First-principles data

ordered In₀.₅Ga₀.₅BAs₂ [Cm], at 10 GPa; HSE06; onset of strong absorption (10 per μm) 2.913 eV; reflectance at 589 nm 31.22 %; refractive index at 589 nm 3.528; extinction coefficient at 589 nm 0.124; refractive index at 193 nm 2.332; extinction coefficient at 193 nm 3.066
La3Cu3Sb4 [I-43d], +1.5% biaxial strain in the (110) plane; r²SCAN; median energy of the optical transitions 2.374 eV; energy relative to the unstrained cell 4.900 meV/atom; mean in-plane stress, positive in tension 2.194 GPa